Calculated properties

crystal	system	theory	remark	result
a-HfO₂ with an OH site density of 6.7 sites/nm²	reaction HfCl4 → HfCl3* + Cl* at a full inhibitor layer of phenylphosphonic acid (bound by PhPO3H2 + OH* → PC6H5O3* + H* + H2O; 3.3 per nm²), less one molecule per cell,, 1.19 nm² surface unit cell	r2SCAN+rVV10	one patch of a glass that a learned potential made	reacting Hf–O bond distance at the saddle point 3.09 angstrom; shorter reacting Cl–Hf bond distance at the saddle point 2.41 angstrom; longer forming-or-breaking Cl-Hf distance at the TS 4.65 angstrom
clean Cu(111)	reaction [C4H9S]* + HfI4 → I* + [C4H9S]HfI3 at a full inhibitor layer of butanethiol (bound by BuSH → C4H9S* + ½ H2; 6.1 per nm²), less one molecule per cell,, lateral cell area 1.48 nm², under 10 Pa of gas	transition-state theory on optB88-vdW//r2SCAN+rVV10	not checked against measurements; from a constrained structure, not a true saddle; with estimated vibrations	log10 of the first-order rate constant for reaction of the adsorbed species, in s⁻¹, at 250 °C -3.6; log10 of the fraction of impinging molecules that react at 250 °C -14.6
clean Co(0001)	reaction MoCl5 → MoCl5* (between the inhibitors) at a full inhibitor layer of ethanol (bound by EtOH → C2H5O* + ½ H2; 5.4 per nm²), lateral cell area 1.47 nm², under 10 Pa of gas	transition-state theory on rev-vdW-DF2//r2SCAN+rVV10	not checked against measurements; from a constrained structure, not a true saddle; the inhibitors move aside, over an unknown barrier; the top may be a constrained point on the way into the layer; with estimated vibrations	decadic logarithm of the reverse reaction rate constant, k in s⁻¹, at 400 °C 11.1
clean Mo(110)	reaction MoO2Cl2 → MoO2Cl* + Cl* at a full inhibitor layer of pyridine (bound by pyridine → C5H4N* + ½ H2; 4.6 per nm²), lateral cell area 1.54 nm², under 10 Pa of gas	transition-state theory on r2SCAN+rVV10	not checked against measurements; the adsorbed precursor is ionized, so this holds only at about one per cell; the product can fall back, so it assumes a further step that takes 1 s; with estimated vibrations	log10 of the net rate per site in s⁻¹ at 250 °C, for this reaction in the absence of competing ones -5.5; log10 of the net rate per site in s⁻¹ at 400 °C, for this reaction in the absence of competing ones -7.4; log10 of the net rate per site in s⁻¹ at 550 °C, for this reaction in the absence of competing ones -8.6
clean W(110)	reaction HfCpCl3 → C5H4Cl3Hf* + H* (by C-H scission; HfCpCl3 = trichloro(cyclopentadienyl)hafnium) at a full inhibitor layer of butanethiol (bound by BuSH → C4H9S* + ½ H2; 6.1 per nm²), less one molecule per cell,, 1.48 nm² surface unit cell	r2SCAN+rVV10	the inhibitors move aside, over an unknown barrier; the reference layer relaxed to a lower form	reacting C–H bond distance at the saddle point 1.44 angstrom; reacting H–W bond distance at the saddle point 2.78 angstrom; reacting C–W bond distance at the saddle point 2.27 angstrom
bare TiN(100) versus amorphous SiO2 with 4.1 OH per nm²	initial uptake of Mo(CO)6 with no inhibitor, precursor at 10 Pa	transition-state theory on rev-vdW-DF2//r2SCAN+rVV10 (no better than guessing on published processes)	this method missed its lab check on sticking probabilities; first steps on ideal surfaces, not a film's selectivity; one patch of a glass that a learned potential made; the limits are for a further step that takes 1 s or no time; the slab has a lower form; this approach missed its lab check on selectivity; uptake on TiN(100) may be too high	lower-bound estimate of the decadic logarithm of the uptake-rate ratio of TiN(100) to SiO₂ at 250 °C 7.5; lower-bound estimate of the decadic logarithm of the uptake-rate ratio of TiN(100) to SiO₂ at 350 °C 3.9; upper end of the estimated range of log10 of the TiN(100)-to-SiO₂ uptake rate ratio at 250 °C 9.5; upper end of the estimated range of log10 of the TiN(100)-to-SiO₂ uptake rate ratio at 350 °C 7.8
clean TiN(100) surface	reaction [C2H5S]* + Mo(CO)6 → [C2H5S]Mo(CO)5* + CO at a full inhibitor layer of diethyl sulfide (bound by Et2S → C2H5S* + C2H5*; 2.2 per nm²), lateral cell area 1.78 nm², under 10 Pa of gas	transition-state theory on r2SCAN+rVV10	not checked against measurements; an unconfirmed saddle; with estimated vibrations	log10 of the frequency factor for reaction of the adsorbed molecule in s⁻¹ at 250 °C 13.1
bare Ru(0001)	reaction [C6H6N]* + Hf(MeCp)2Me2 → Me* + [C6H6N]Hf(MeCp)2Me* (Hf(MeCp)2Me2 = dimethylbis(methylcyclopentadienyl)hafnium) at a full inhibitor layer of aniline (bound by aniline → C6H6N* + ½ H2; 1.9 per nm²), 1.57 nm² cell	optB88-vdW//r2SCAN+rVV10	not checked against measurements; an unconfirmed saddle	apparent barrier (transition state vs. separated reactants) -0.58 eV; ETS − EIS, with the adsorbed state as initial state (IS) 0.53 eV
amorphous MoO₃ with 4.1 OH/nm² (model of the native oxide on Mo)	reaction O-H* + HfCl4 → O-HfCl3* + HCl at a full inhibitor layer of pyridine (bound by pyridine → C5H4N* + H*; 2.0 per nm²), lateral cell area 1.46 nm², under 10 Pa of gas	transition-state theory on optB88-vdW//r2SCAN+rVV10	not checked against measurements; a structure isn't fully relaxed; from a constrained structure, not a true saddle; its electronic state is in doubt; one patch of a glass that a learned potential made; with estimated vibrations	decadic logarithm of the reverse reaction rate constant, k in s⁻¹, at 250 °C 9.6
methylated amorphous SiO2 (a model of SiOCH), with 2.8 Si-CH3 and 1.4 OH per nm², carrying the product of O-H* + Mo(PhEt)2 → O-Mo(PhEt)(PhEt·H)*	reaction Mo(PhEt)(PhEt·H)* + H2 → MoH(PhEt)(PhEt·H)* + H* (with that H on an atom that held the fragment), 1.45 nm² cell	r2SCAN+rVV10	not checked against measurements; a product has no bond to the surface, and might desorb; one patch of a glass that a learned potential made; other bonds change too; the precursor's own reaction is doubtful; the slab may have a lower form	reaction energy to the adsorbed products, relative to the separated reactants -0.18 eV
a-WO₃ with 4.1 OH/nm² (W native oxide model)	reaction C5H13O3Si* + H2 → C5H14O3Si + H* at a full inhibitor layer of trimethoxy(propyl)silane (bound by Si(nPr)(OMe)3 + H* → SiC5H13O2* + CH4O; 2.0 per nm²), lateral cell area 1.46 nm², under 10 Pa of gas	transition-state theory on ωB97M-V//r2SCAN+rVV10	r2SCAN+rVV10 missed its lab check on layers' densities and losses; one patch of a glass that a learned potential made; the adsorbed and transition states count from slightly different forms of the surface; the reference surface relaxed to a lower form	log10 of the net rate per site in s⁻¹ at 150 °C, for this reaction in the absence of competing ones -24.4; log10 of the net rate per site in s⁻¹ at 250 °C, for this reaction in the absence of competing ones -19.2; log10 of the net rate per site in s⁻¹ at 350 °C, for this reaction in the absence of competing ones -15.8; log10 of the net rate per site in s⁻¹ at 450 °C, for this reaction in the absence of competing ones -13.2
amorphous Si3N4 with 4.3 NH2 and 4.3 NH per nm²	reaction [C8H17O3P]H* + HfCl4 → [C8H17O3P]HfCl3* + HCl at a full inhibitor layer of octylphosphonic acid (bound by OctPO3H2 + NH2* → PC8H18O3* + NH3; 4.3 per nm²), less one molecule per cell,, 1.16 nm² cell	optB88-vdW//r2SCAN+rVV10	not checked against measurements; from a constrained structure, not a true saddle; its edge-sharing tetrahedra may be unusually reactive; one patch of a glass that a learned potential made; the reference layer relaxed to a lower form; the slab has a lower form; the top may be a constrained point on the way into the layer	apparent barrier (transition state vs. separated reactants) -0.27 eV
hydroxylated monoclinic ZrO2(-111), with 4.5 bridging OH per nm², carrying the product of O-H* + Ru(EtCp)(dmpd) → O-Ru(EtCp)* + Hdmpd	reaction Ru(EtCp)* + H2 → RuH* + EtCpH, lateral cell area 1.33 nm², under 10 Pa of gas	transition-state theory on r2SCAN+rVV10	not checked against measurements; a barrierless path may exist; from a constrained structure, not a true saddle; includes a rearrangement of the surface; with estimated vibrations	log10 of the net rate per site in s⁻¹ at 150 °C, for this reaction in the absence of competing ones -26.4; log10 of the net rate per site in s⁻¹ at 250 °C, for this reaction in the absence of competing ones -19.9; log10 of the net rate per site in s⁻¹ at 350 °C, for this reaction in the absence of competing ones -15.5; log10 of the net rate per site in s⁻¹ at 450 °C, for this reaction in the absence of competing ones -12.3
wurtzite CoO(0001) with 5.7 bridging OH per nm² (a model of native cobalt oxide)	reaction O-H* + Ru(tmm)(CO)3 → O-Ru(CO)3(tmm·H)* (Ru(tmm)(CO)3 = tricarbonyl(trimethylenemethane)ruthenium) at a full inhibitor layer of (dimethylamino)trimethylsilane (bound by SiMe3(NMe2) + H* → SiC3H9* + C2H7N; 2.8 per nm²), lateral cell area 1.40 nm², under 10 Pa of gas	transition-state theory on rev-vdW-DF2//r2SCAN+rVV10	not checked against measurements; from a constrained structure, not a true saddle; this method nearly closes the oxide's gap; with estimated vibrations	log10 of the first-order rate constant for reaction of the adsorbed species, in s⁻¹, at 250 °C -33.4
bare CoSi2(111), ending in a Si-Co-Si trilayer	MoCl5 adsorbed on a full inhibitor layer of butanethiol (bound by BuSH → C4H9S* + H*; 3.6 per nm²), 1.10 nm² cell, gas at 10 Pa	transition-state theory on rev-vdW-DF2//r2SCAN+rVV10	not checked against measurements; each molecule is taken to wait as the bound ion; the adsorbed precursor is ionized, so this holds only at about one per cell; with estimated vibrations	log₁₀ of the equilibrium fractional surface coverage of the undissociated molecule at 400 °C, reactions excluded -2.7
bare cubic TaN(100), distorted	reaction Hf(NMe2)4 → Hf(NMe2)3* + NMe2* (Hf(NMe2)4 = tetrakis(dimethylamido)hafnium) at a full inhibitor layer of 3-hexyne (bound by hexyne → C6H9* + ½ H2; 3.2 per nm²), less one molecule per cell,, 1.54 nm² cell	r2SCAN+rVV10	not checked against measurements; from a constrained structure, not a true saddle; its electronic state is in doubt; the ideal slab's distortion is peculiar to this cell	apparent barrier (transition state vs. separated reactants) 0.29 eV; ETS − EIS, with the adsorbed state as initial state (IS) 1.41 eV; change in transition-state energy on inhibition, inhibited minus uninhibited, most favourable site on each surface 3.63 eV